Simulation summary

When BaMg₂N₂ (P3̄m1) is calculated with r²SCAN, the formation energy is -0.76 eV per atom.
When Cs2B3C15 (P63/mmc) is calculated with r²SCAN, the formation energy is -0.07 eV per atom.
When V2W2O11 (C2/m) is calculated with r2SCAN+U+rVV10, the formation energy is -2.20 eV per atom.
We ran r²SCAN on SrLa₂Pd₃S₄ (I4̄2d) and found that its density is 6.40 g/cm³, its energy above competing phases is 273 meV/atom and its cohesive energy is 4.85 eV/atom.
When YCoWO₆ (Pna2₁) is calculated with r²SCAN, the bulk modulus is 191 GPa.
When RbIn₈As₇Te₂ (P4̄m2) is calculated with r²SCAN, the formation energy is -0.49 eV per atom.
We ran r2SCAN+rVV10 on (CO₂)₂(SO₃) (C2) and found that its bulk modulus is 11 GPa.
We ran r²SCAN on a (100)-oriented surface of MgCdZn₃O₅ (Pna2₁) (remark: on (100), with the saddle 1.08 eV below the gas) and found that its barrier to splitting gaseous H2O in r2SCAN is 0.00 eV.
When SnNb3O6 (P63/mcm) is calculated with r²SCAN, the volume is 14.0 Å³ per atom.
When GaSiAsS (R3m) is calculated with HSE06+D3, the calculated band gap is 1.43 eV.
When CeNbO₄ (C2/c) is calculated with r²SCAN, the density is 6.03 g/cm³, the energy above competing phases is -74 meV/atom and the cohesive energy is 7.01 eV/atom.
When a (101̄0)-oriented surface of AcGe₂ (P6/mmm) is calculated with r2SCAN+rVV10, the surface energy is 0.84 J/m².
We ran r2SCAN+rVV10 on Ba₂NdN₂ (P3̄m1) and found that its density is 5.66 g/cm³, its energy above competing phases is 38 meV/atom and its states at Fermi level is 0.40 per eV per atom.
We ran r²SCAN on Zn₃BeO₄ (Pmn2₁) and found that its volume is 10.3 Å³ per atom.
We ran r²SCAN on CsTa3WSi8N16 (P-6m2) and found that its density is 5.67 g/cm³, its energy above competing phases is 24 meV/atom and its cohesive energy is 6.26 eV/atom.
When MgIn₂Te₄ (R3̄m) is calculated with r2SCAN+rVV10, the bulk modulus is 27 GPa.
We ran HSE06+D3 on InGaAl₄Te₆ (Cm) and found that its formation energy is -0.38 eV per atom.
We ran r²SCAN on NaZrSb (P4/nmm) and found that its formation energy is -0.55 eV per atom.
We ran r²SCAN on Ba₄Ti₂Nb₄O₁₃ (Fmm2) and found that its volume is 14.0 Å³ per atom.
When GdSnI₈O₂₃Cl (P1) is calculated with r2SCAN+rVV10, the shear modulus is 20 GPa and the Young's modulus is 52 GPa.
When Li₅BiMgSn₅O₁₆ (C222₁) is calculated with HSE, the calculated band gap is 3.58 eV.
When Zr₂O(AsO₄)₂ (Cmce) is calculated with r2SCAN0, the magnetic moment is 0.00 μB per atom.
We ran r²SCAN on Pt₈PTe₇ (P4̄m2) and found that its formation energy is -0.28 eV per atom.
When a (101̄1)-oriented surface of InSb₂Se₆ (P3̄1m) is calculated with r2SCAN+rVV10, the surface energy is 0.28 J/m².